Simulation summary

We ran HSE on Sc6SnSiO2 (Fm-3m) and found that its compression modulus is 114 GPa.

We ran r²SCAN on Mg5S3Se2 (No. 8) (-2.4% (001) biaxial strain) (remark: without LO-TO splitting) and found that its ω_max(Γ) is 381 cm⁻¹.

When HgZn3Se2Te2 (Pm) is calculated with AM05 (remark: doubtful: the gap is so narrow that the bands may be inverted), the electron band mass is 0.04 m_0.

We ran LDA on SnGe4Se4Te (R3m) (remark: doubtful: it includes the strain energy of another functional's geometry) and found that its E_form is -0.20 eV atom⁻¹.

When AuCu2NiSn8 (No. 139) is calculated with LDA (remark: doubtful: it includes the strain energy of another functional's geometry), the E_form is -0.07 eV atom⁻¹.

When AlB2GaP4 (No. 38) (lattice fixed to that of GaAlB2As4) is calculated with SevenNet-l3i5 (machine-learned potential) (remark: without LO-TO splitting), the ω_max(Γ) is 552 cm⁻¹.

When Al3Ca3IrSi2 (No. 189) is calculated with MACE-MPA-0 (machine-learned potential), the cell volume per atom is 19.9 A^3/atom.

When OPdRb2Se (No. 44) is calculated with GGA-PBEsol, the cell volume per atom is 23.4 A^3/atom.

We ran r²SCAN on Al3InP4 (No. 215) and found that its cell volume per atom is 21.7 A^3/atom.

When Ge3S4Se2 (C2/m) is calculated with SG4 (remark: doubtful: it includes the strain energy of another functional's geometry), the E_form is -0.23 eV atom⁻¹.

When CdTiTa (P4/nmm) is calculated with HSE, the electronic density of states near the Fermi level (within about 0.2 eV) is 0.483 states/eV per atom.

We ran rMS-RPBEl on NdIr2 (Fd-3m) and found that its calculated bandgap energy is 0.00 eV.

We ran r²SCAN on NSnZr2 (No. 166) and found that its lowest zone-center optical phonon frequency (negative if imaginary) is 87.16 cm⁻¹.

We ran r²SCAN on BaSrIr4Ge4 (Cmmm) and found that its compression modulus is 82 GPa.

We ran GAM on K2MgNa2P4Zn3 (No. 42) (+3% uniaxial deformation along [100]) and found that its strain energy E_s is 3.722 meV per atom and its uniaxial stress (tension positive) is 1.754 GPa.

We ran LDA on Ca2SSb2Sr2 (No. 139) and found that its lowest zone-center optical phonon frequency (negative if imaginary) is 49.01 cm⁻¹.

We ran PET-OMat-S (machine-learned potential) on MgSc2GeO6 (R-3) and found that its compression modulus is 132 GPa.

We ran r²SCAN on Ca2Fe3CoSi4 (C222) (remark: doubtful) and found that its cell volume per atom is 15.6 A^3/atom.

When Sr4PbTe5 (I4/m) is calculated with LDA, the cell volume per atom is 34.4 A^3/atom.

We ran r²SCAN on Al3Hf2MnTi (No. 183) (remark: doubtful) and found that its total magnetic moment per atom is 0.31 μB/atom.

We ran HSE on Cu4LaPd (No. 216) and found that its compression modulus is 100 GPa.

When Co2IrNb (No. 123) (+1.6% (110) biaxial strain, out-of-plane dimension fixed) is calculated with N12, the calculated bandgap energy is 0.00 eV.

We ran HSE on AcRhH6 (R-3m) (remark: without LO-TO splitting) and found that its ω_max(Γ) is 2011 cm⁻¹.

When rock salt GaN (No. 225) (-2% (111) biaxial strain) is calculated with LDA, the strain energy E_s is 15.81 meV per atom and the mean biaxial stress (tension positive) is -13.94 GPa.

We ran HSE on As2BaCoNi (No. 119) (lattice fixed to that of BaCoNiP2) and found that its calculated bandgap energy is 0.00 eV.

When AuInTe2 (amorphous) is measured, the refractive index is 3.8 (film, at 650 nm). When AuInTe2 (No. 1) (+0.8% (001) biaxial strain) is calculated with r²SCAN (remark: doubtful), the one-third of the trace of the high-frequency dielectric tensor is 9.754 and the orientationally averaged refractive index in the long-wavelength limit is 3.123.

We ran r²SCAN on HfPt5 (No. 10) and found that its unit-cell edge length a is 3.956 angstrom, its cell parameter along the b axis is 4.017 angstrom, its c-axis lattice parameter is 6.315 angstrom, its density ρ is 20.11 g/cm^3, its avg. NN distance r_NN is 2.777 angstrom and its average bond length from Hf to its 12 closest atoms is 2.809 angstrom.

When MoNi2Ru2 (No. 107) (sheared by +1.5% between the [001] and [110] axes) is calculated with r²SCAN, the electronic density of states near the Fermi level (within about 0.2 eV) is 1.144 states/eV per atom, the strain energy E_s is 1.554 meV per atom and the shear stress component is 2.600 GPa.

We ran r²SCAN on Ge3N4 (No. 220) and found that its cell volume per atom is 11.3 A^3/atom.

When AlC2Nb4Sn (No. 187) is calculated with r²SCAN, the E_form is -0.55 eV atom⁻¹.

When InPd2Zn (No. 225) is calculated with r2SCAN-L, the electronic density of states near the Fermi level (within about 0.2 eV) is 0.370 states/eV per atom and the average electron speed at the Fermi level is 9.734 10⁵ m/s.

We ran PBEsol+D3 on MgZn5 (No. 187) (lattice fixed to that of MgAl5) and found that its electronic density of states near the Fermi level (within about 0.2 eV) is 0.306 states/eV per atom.